DFT results

According to r2SCAN meta-GGA, Sc12Cu6Sn in Im-3, No. 204 has a V/N of 20.2 Å³/atom.
According to r2SCAN meta-GGA, Sc5Rh2 in Ibam, No. 72 has a computed band gap of 0.00 eV.
At the r2SCAN meta-GGA level, Y4GaSb in C2/c, No. 15 shows a number of 5s electrons per antimony atom in filled states of 1.5, a centroid of the occupied Sb 5s PDOS (EF = 0) of -9.90 eV, a number of 5p electrons per antimony atom in filled states of 3.8 and a centroid of the occupied Sb 5p PDOS (EF = 0) of -3.19 eV.
According to r2SCAN meta-GGA, CuAgZnGa in P4mm has a Vzz(Cu) of 1.08 ×10²¹ V/m², a Cu quadrupolar asymmetry parameter ηQ of 0.00, an absolute value of the nuclear quadrupole coupling constant of copper of 5.74 MHz, a highest-frequency Cu NQR line of 2.87 MHz, a Vzz(Ag) of 2.59 ×10²¹ V/m² and an Ag quadrupolar asymmetry parameter ηQ of 0.00.